First-principles data

We ran r²SCAN on half-Heusler TaIrGe and found that its number of electrons in occupied 4p states per Ge atom is 3.1 and its band center ε_4p − E_VBM of occupied Ge states is -3.21 eV.
When RbPH2 in C2/c is calculated with r²SCAN, the cell volume per atom is 22.6 Å³ per atom.
We ran r²SCAN+rVV10 on benzene I (C6H6) and found that its elastic tensor component C44 is 3.4 GPa, its elastic tensor component C55 is 6.2 GPa and its elastic tensor component C66 is 10.7 GPa.
When Cs3PuNb2O8 in P-3m1 is calculated with r²SCAN, the nearest-neighbour bond length d(Nb–O) is 1.79 Å, the nearest-neighbour bond length d(Pu–O) is 2.37 Å and the nearest-neighbour bond length d(Cs–O) is 2.84 Å.
We ran r²SCAN+rVV10 on Ba4PtCu in P2/m and found that its DOS(EF) is 0.78 per eV per atom.
When Ni2Cu7Zn3 in I4/mmm is calculated with r²SCAN, the unscreened Drude plasma energy is 6.82 eV, the lowest bare plasma energy over all polarisations is 6.37 eV, the first (lowest) plasmon energy is 10.77 eV, the plasmonic figure of merit −ε′/ε″ at 633 nm is 0.94, the total solar absorptance of an opaque surface is 25 % and the daylight transmittance of a 10 nm film is 31 %.
We ran r²SCAN+rVV10 on AuTcBr6 in C2/m and found that its b-axis hole mass mh,b is 1.1 m0, its effective mass of holes at 11° to the c-axis is 1.8 m0 and its hole effective mass at 11° from the normal to the bc plane is 10 m0.
When RbKPtSe2 in Imm2 is calculated with r²SCAN+rVV10, the absolute value of the nuclear quadrupole coupling constant of potassium is 1.76 MHz, the highest pure quadrupole resonance frequency of potassium is 1.02 MHz, the electric field gradient (EFG) Vzz at selenium nuclei is -23.3 ×10²¹ V/m² and the asymmetry parameter of the electric field gradient at Se is 0.43.
When Hf2Zn in I4/mcm is calculated with r²SCAN, the mean Bader basin volume V_Bader of Hf is 19.1 Å3 and the mean Bader basin volume V_Bader of Zn is 18.9 Å3.
When Rb3Pb2NpTe6 in C2/m is calculated with r²SCAN+rVV10, the number of electrons in occupied 5f states per Np atom is 4.0, the Np 5f-band center vs. EF (occupied states) is -0.86 eV, the number of electrons in occupied 5s states per Te atom is 1.8, the Te 5s-band center vs. EF (occupied states) is -9.98 eV, the number of electrons in occupied 5p states per Te atom is 4.6 and the Te 5p-band center vs. EF (occupied states) is -1.37 eV.
When Ca2IrCu2 in C2/c is calculated with r²SCAN, the ε2^inter(0.5 eV) is 51, the ε2^inter(0.75 eV) is 38, the ε2^inter(1 eV) is 29, the ε2^inter(1.25 eV) is 23, the ε2^inter(1.5 eV) is 19 and the ε2^inter(2 eV) is 17.
We ran HSE on Na4BaPd3F12 in Im-3 and found that its theoretical band gap is 3.81 eV.
When ZrNi2P2 in I4/mmm is calculated with r²SCAN, the DOS(EF) is 0.30 per eV per atom.
When Mn3Ni12Sb in P4/mmm is calculated with r²SCAN, the DOS(EF) (with SOC) is 0.50 per eV per atom.
We ran r²SCAN on YPt4In4 in P6_3/mmc and found that its Y-4d N(EF) per eV per Y atom is 0.42, its Pt-5d N(EF) per eV per Pt atom is 0.21, its In-5s N(EF) per eV per In atom is 0.054 and its In-5p N(EF) per eV per In atom is 0.38.
When ScNb2Al in P4/mmm is calculated with r²SCAN, the ΔHf is -0.16 eV/atom.
When Ca2MgAl in P4/mmm is calculated with r²SCAN, the mean Bader basin volume V_Bader of Ca is 16.5 Å3, the mean Bader basin volume V_Bader of Mg is 32.6 Å3 and the mean Bader basin volume V_Bader of Al is 46.1 Å3.
When ScMg2 in I41/amd is calculated with r²SCAN, the electric field gradient (EFG) Vzz at scandium nuclei is 0.92 ×10²¹ V/m², the asymmetry parameter of the electric field gradient at Sc is 0.39, the absolute value of the nuclear quadrupole coupling constant of scandium is 4.87 MHz and the highest pure quadrupole resonance frequency of scandium is 1.03 MHz.
When CsCuCoBr5 in P-1 is calculated with r²SCAN+U+rVV10, the electric field gradient (EFG) Vzz at cesium nuclei is 3.62 ×10²¹ V/m², the asymmetry parameter of the electric field gradient at Cs is 0.77, the absolute value of the nuclear quadrupole coupling constant of cesium is 0.300 MHz, the highest pure quadrupole resonance frequency of cesium is 0.060 MHz, the electric field gradient (EFG) Vzz at cobalt nuclei is 1.20 ×10²¹ V/m² and the asymmetry parameter of the electric field gradient at Co is 0.37.
When Zr2CoGa3 in Cm is calculated with r²SCAN, the ρλ along the worst axis is 46.0 ×10⁻¹⁶ Ω m².
When K3Dy3US8 in R-3m is calculated with r²SCAN+rVV10, the ΔHf is -2.11 eV/atom.
When BaGaBi in P3m1 is calculated with r²SCAN+rVV10, the ratio of bulk modulus to shear modulus is 1.81, the longitudinal sound velocity is 3.04 km s⁻¹, the transverse acoustic velocity is 1.71 km s⁻¹, the mean acoustic wave velocity is 1.90 km s⁻¹, the Debye characteristic temperature is 176 K and the minimum lattice thermal conductivity κ_min is 0.35 W m-1 K-1.
When Na2BiSbS4 in P2/m is calculated with r²SCAN, the ΔHf is -0.81 eV/atom.
When Na(CH4ON2)Cl·H2O in C2 is calculated with r²SCAN+rVV10, the b-axis hole mass mh,b is 2.6 m0 and the hole effective mass along the c axis is 5.5 m0.